Calculations on Ca2TiO4 (Pbam) with r2SCAN with the gap of HSE06, with independent particles yield a 193 nm k value of the film of 0.79 and a film refractive index at 193 nm of 2.25.